{"compound": "O hopping along CH2(for O)-Ge(for Si⁴⁺)-SiH2(for O) in amorphous SiO2, model B (around 1: Si-O-Si 117° and 130°) at -2.1% strain", "method": "PET-MAD (a learned potential)", "energy change ΔE of the diffusion jump [eV]": -2.02, "E_mig [eV]": 1.63}
{"compound": "Si migration along Ge–O–Si²⁺ at the Si(001)/SiO2 interface under +2.0% strain (Ge substituting for another Si²⁺, model A, crossing 10, ∠Si–O–Si = 139°)", "method": "r2SCAN (VASP, on a learned potential's structure, spin orbit: False)", "energy change ΔE of the diffusion jump [eV]": 0.915, "E_mig [eV]": 2.13}
{"compound": "O→O hop of Ga across Si⁴⁺ at the (001) Si/SiO2 interface (model A, site 5, θ(Si–O–Si) = 131°, 146°)", "method": "PET-MAD (a learned potential)", "energy change ΔE of the diffusion jump [eV]": 2.04, "E_mig [eV]": 2.47}
{"compound": "Si⁰ → Si²⁺ → O hop of N in Si(001)/SiO2 interface model B (entry 21, d_Si-Si = 2.35 Å, θ_Si-O-Si = 142°, strain ε = -1.2%)", "method": "HSE06 (CP2K, on relaxed structures)", "energy change ΔE of the diffusion jump [eV]": 4.41, "E_mig [eV]": 4.82}
{"compound": "Se migration along O-Si⁴⁺-O in amorphous SiO2 under -2.1% strain (model B, around site 47, Si-O-Si angles 129° and 137°)", "method": "PET-MAD (a learned potential)", "energy change ΔE of the diffusion jump [eV]": 1.07, "E_mig [eV]": 1.42}
{"compound": "carbon jump along Si(IV)-O-Si(IV) in amorphous SiO2 with a single O vacancy (across bridge 40, Si-O-Si bond angle of 150°)", "method": "PET-MAD (a learned potential)", "energy change ΔE of the diffusion jump [eV]": 0.0172, "E_mig [eV]": 0.235}
{"compound": "S hopping along Ge(for Si¹⁺)-Te(for O)-Si⁴⁺ at a Si(111)/SiO2 interface, model C (across 30: Si-O-Si 144°)", "method": "PET-MAD (a learned potential)", "energy change ΔE of the diffusion jump [eV]": 0.109, "E_mig [eV]": 0.994}
{"compound": "sulfur diffusing by the Si(0)-Si(III)-O route at the boundary between (110)-oriented silicon and SiO2 (model D, entry 13, 2.41 Å Si-Si bond, 127° Si-O-Si angle)", "method": "PET-MAD (a learned potential)", "energy change ΔE of the diffusion jump [eV]": 3.89, "E_mig [eV]": 4.23}
{"compound": "S diffusion in a-SiO2 via the Si⁴⁺–O–Al path with Al replacing Si⁴⁺ (model B, across 1, ∠Si–O–Si = 114°, ε = -2.1%, q = -1)", "method": "PET-MAD (a learned potential)", "energy change ΔE of the diffusion jump [eV]": -0.0818, "E_mig [eV]": 1.07}
{"compound": "Sb hopping along Si²⁺-Si³⁺-O at a Si(001)/SiO2 interface, model B (entry 15: Si-Si 2.32 Å, Si-O-Si 138°) at -1.2% strain", "method": "PET-MAD (a learned potential)", "energy change ΔE of the diffusion jump [eV]": -1.28, "E_mig [eV]": 0.255}
{"compound": "B hopping along Si³⁺-Si³⁺-O at a Si(001)/SiO2 interface, model B (entry 68: Si-Si 2.26 Å, Si-O-Si 167°) with charge +1", "method": "HSE06 (VASP, on a learned potential's structure, smearing ev: 0.1)", "energy change ΔE of the diffusion jump [eV]": -2.37, "E_mig [eV]": 1.42}
{"compound": "B hopping along Si⁰-Ge(for Si³⁺)-O at a Si(110)/SiO2 interface, model E (entry 2: Si-Si 2.30 Å, Si-O-Si 121°) with charge +1", "method": "PET-MAD (a learned potential)", "energy change ΔE of the diffusion jump [eV]": 0.402, "E_mig [eV]": 0.572}
{"compound": "Na migration along the Si⁰–Si²⁺–O path at the Si(001)/SiO2 interface under +3.0% strain (model A, entry 11, Si–Si distance 2.33 Å, Si–O–Si angle 138°)", "method": "PET-MAD (a learned potential)", "energy change ΔE of the diffusion jump [eV]": -0.535, "E_mig [eV]": 0.241}
{"compound": "H migration along O–Al–O (Al substituting for Si⁴⁺) in amorphous SiO2 under +3.0% strain (model A, site 12, Si–O–Si angles 123° and 154°)", "method": "PET-MAD (a learned potential)", "energy change ΔE of the diffusion jump [eV]": 0.282, "E_mig [eV]": 0.711}
{"compound": "H hopping along Si⁰-Si¹⁺-O at a Si(110)/SiO2 interface, model D (entry 16: Si-Si 2.34 Å, Si-O-Si 128°)", "method": "PET-MAD (a learned potential)", "energy change ΔE of the diffusion jump [eV]": -0.439, "E_mig [eV]": 0.396}
{"compound": "Si migration along O-Si⁴⁺-O at the Si(001)/SiO2 interface under +0.7% strain (model A, around site 30, Si-O-Si angles 161° and 154°)", "method": "PET-MAD (a learned potential)", "energy change ΔE of the diffusion jump [eV]": -0.213, "E_mig [eV]": 0.558}
{"compound": "O hopping along Ga(for Si⁰)-Si²⁺-CH2(for O) at a Si(111)/SiO2 interface, model C (entry 45: Si-Si 2.42 Å, Si-O-Si 139°) with charge -1", "method": "PET-MAD (a learned potential)", "energy change ΔE of the diffusion jump [eV]": 1.68, "E_mig [eV]": 3.78}
{"compound": "Al migration along Si⁴⁺-O-Si⁴⁺ in amorphous SiO2 (model B, across site 27, Si-O-Si angle 137°)", "method": "r2SCAN (CP2K, relaxed)", "energy change ΔE of the diffusion jump [eV]": 0.263, "E_mig [eV]": 0.606}
{"compound": "Ge hopping along O-Si⁴⁺-O in amorphous SiO2, model G (around 77: Si-O-Si 133° and 142°)", "method": "HSE06 (VASP, on a learned potential's structure)", "energy change ΔE of the diffusion jump [eV]": 0.254, "E_mig [eV]": 1.90}
{"compound": "Ga hopping along O-Sc(for Si⁴⁺)-O at a thick Si(001)/SiO2 interface, model C (around 2: Si-O-Si 129° and 114°)", "method": "PET-MAD (a learned potential)", "energy change ΔE of the diffusion jump [eV]": 0.110, "E_mig [eV]": 0.447}
{"compound": "H hopping along Si⁰-Si²⁺-CH2(for O) at a Si(110)/SiO2 interface, model H (entry 20: Si-Si 2.40 Å, Si-O-Si 129°) at +3.0% strain", "method": "r2SCAN (CP2K, on a learned potential's structure)", "energy change ΔE of the diffusion jump [eV]": 0.703, "E_mig [eV]": 1.81}
{"compound": "Ge hop across Si-O-Si unit no. 21 (130°), along Si(IV)-N-Si(IV) formed by N-for-O substitution, in SiO2 glass (model G)", "method": "PET-MAD (a learned potential)", "energy change ΔE of the diffusion jump [eV]": -2.84, "E_mig [eV]": 0.354}
{"compound": "B diffusion via Si²⁺-Si²⁺-CH2 at a SiO2/Si(110) interface strained by -4.0% (CH2 substituted for O, model A, entry 42: d(Si-Si) = 2.34 Å, ∠Si-O-Si = 145°)", "method": "PET-MAD (a learned potential)", "energy change ΔE of the diffusion jump [eV]": 0.594, "E_mig [eV]": 1.08}
{"compound": "Si hopping along Si⁰-C(for Si³⁺)-O at a Si(111)/SiO2 interface, model A (entry 80: Si-Si 2.39 Å, Si-O-Si 152°) at +1.4% strain", "method": "PET-MAD (a learned potential)", "energy change ΔE of the diffusion jump [eV]": -0.171, "E_mig [eV]": 0.585}